Simulation summary

Formula	Symmetry	Functional	Result
Ni2Ti2GeSi	P21/m	GGA-PBE	average nearest-neighbor distance around Ge (CN = 9) 2.536 Å
Pt3Pd3Si2Ge	Pm	GGA-PBEsol	average nearest-neighbor distance around Ge (CN = 9) 2.646 Å; average nearest-neighbor distance around Si (CN = 9) 2.517 Å